HfBeSi (P63/mmc)
functional: r²SCAN+rVV10
highest plasma frequency of any direction: 2.84 eV

LaZrIr (P4/nmm, #129)
functional: r²SCAN+D4
highest plasma frequency of any direction: 4.87 eV
resistivity times mean free path: 10.9 10⁻¹⁶ Ω m²
resistivity times mean free path, along the best axis: 10.0 10⁻¹⁶ Ω m²
resistivity times mean free path, along the worst axis: 11.4 10⁻¹⁶ Ω m²

GeTe2 (P-3m1, #164)
functional: r²SCAN+D4
highest plasma frequency of any direction: 8.90 eV
resistivity times mean free path: 9.0 10⁻¹⁶ Ω m²
resistivity times mean free path, along the best axis: 7.5 10⁻¹⁶ Ω m²
resistivity times mean free path, along the worst axis: 9.9 10⁻¹⁶ Ω m²

ZrVSi (P4/nmm, #129)
functional: r²SCAN+D4
highest plasma frequency of any direction: 4.09 eV
resistivity times mean free path: 16.9 10⁻¹⁶ Ω m²
resistivity times mean free path, along the best axis: 13.9 10⁻¹⁶ Ω m²
resistivity times mean free path, along the worst axis: 29.2 10⁻¹⁶ Ω m²

trigonal IrTe2
functional: r²SCAN+D4
highest plasma frequency of any direction: 5.44 eV
resistivity times mean free path: 13.5 10⁻¹⁶ Ω m²
resistivity times mean free path, along the best axis: 11.4 10⁻¹⁶ Ω m²
resistivity times mean free path, along the worst axis: 21.1 10⁻¹⁶ Ω m²

1T-RhTe2 (P-3m1)
functional: r²SCAN+D4
highest plasma frequency of any direction: 5.74 eV
resistivity times mean free path: 12.9 10⁻¹⁶ Ω m²
resistivity times mean free path, along the best axis: 11.0 10⁻¹⁶ Ω m²
resistivity times mean free path, along the worst axis: 19.6 10⁻¹⁶ Ω m²